DFT results

* CoNiSi4 (R-3m), (01-12) surface, ending in 2 Si over CoNi: r²SCAN E_surf 1.46 J m-2
* (001) CuLuAs2 surface (#129), outermost layer half a layer of As, subsurface Lu: r²SCAN E_surf 0.99 J m-2
* (11-20) GaCdSbS surface (#160), outermost layer GaCdSbS, subsurface GaCdSbS: r2SCAN+rVV10 E_surf 0.56 J m-2
* Ba3CoNb2O9 (P-3m1), (01-12) surface, ending in half a plane of O over BaNbO: r2SCAN+U E_surf 0.94 J m-2
* (110) Fe2Rb4S5 surface (#2), outermost layer Rb, subsurface 2 Rb: r2SCAN+rVV10 E_surf 0.24 J m-2
* (010) Fe2GeO5 surface (#2), outermost layer Fe2O4, subsurface FeGe2O4: r2SCAN+U E_surf 1.00 J m-2
* Zn2O(SO4) (C2/m), (001) surface, ending in O over S: r²SCAN E_surf 0.46 J m-2
* Mg2WO5 (Cmcm), (100) surface, ending in Mg2WO5 over Mg2WO5: r²SCAN E_surf 0.79 J m-2
* BaLaPt2Zn2 (P-3m1), (0001) surface, ending in half a plane of Ba over Zn: r²SCAN E_surf 0.76 J m-2
* CrMoF6 (R-3), (11-20) surface, ending in F over F and F: r2SCAN+U E_surf 1.20 J m-2
* (100) InCa4O5 surface (#87), outermost layer half a layer of InO, subsurface CaO: r²SCAN E_surf 0.62 J m-2
* (1110) ordered Mg0.2Hg0.8S surface (#119), outermost layer MgHg4S5, subsurface MgHg4S5: r2SCAN+rVV10 E_surf 0.44 J m-2
* NdMnPO (P4/nmm), (101) surface, ending in P over MnO: r²SCAN E_surf 1.19 J m-2
* (100) SnSrF6 surface (#225), outermost layer F, subsurface SrSnF4: r²SCAN E_surf 0.31 J m-2
* (011) V2SiO5 surface (#70), outermost layer half a layer of V, subsurface O: r2SCAN+U E_surf 1.58 J m-2
* rock-salt LaSb (Fm-3m), (110) surface, ending in LaSb over LaSb: r2SCAN+rVV10 E_surf 1.18 J m-2